{"formula": "a 6-atom Mg cluster on Si(111), with one H on each top Si atom", "case": "unreacted with the surface", "xc": "HSE06+D3(BJ)//r2SCAN+rVV10", "remark": "the same calculation in r2SCAN+rVV10 missed its lab check; a larger cell may hold a lower, longer shape", "energy of the heaped or upright form less the flat-lying form [eV]": 0.12}
{"formula": "Rh_3 on the (101) face of α-cristobalite SiO₂, single silanol number 4.9 OH/nm²", "case": "without surface reaction", "xc": "DFT-PBEsol", "remark": "the same calculation in r2SCAN+rVV10 missed its lab check; may include a change of the surface itself; rests on an intact structure that is metastable against reacting with the surface; the flat form isn't level", "energy of the heaped or upright form less the flat-lying form [eV]": -0.21}
{"formula": "6-atom Au cluster on the TiN(111) surface terminated with a monolayer of O substituting for the next N layer", "case": "without surface reaction", "xc": "DFT-PBEsol", "remark": "the same calculation in r2SCAN+rVV10 missed its lab check; a larger cell may hold a lower, longer shape; an idealized termination", "energy of the heaped or upright form less the flat-lying form [eV]": -0.59}
{"formula": "a 6-atom Al cluster on hydroxylated α-Al2O3(0001), with 15.3 bridging OH per nm²", "case": "unreacted with the surface", "xc": "rev-vdW-DF2", "remark": "the same calculation in r2SCAN+rVV10 missed its lab check; rests on an intact structure that is metastable against reacting with the surface; the flat form isn't level", "energy of the heaped or upright form less the flat-lying form [eV]": -1.32}
{"formula": "a 6-atom Ir cluster on monolayer MoS2", "case": "unreacted with the surface", "xc": "HSE06+D3(BJ)//r2SCAN+rVV10", "remark": "the same calculation in r2SCAN+rVV10 missed its lab check; the program warned about an electronic state", "energy of the heaped or upright form less the flat-lying form [eV]": -0.63}
{"formula": "Cu(111)-supported Ni5 cluster", "case": "without surface reaction", "xc": "r2SCAN+rVV10", "remark": "this method missed its lab check", "energy of the heaped or upright form less the flat-lying form [eV]": 0.15}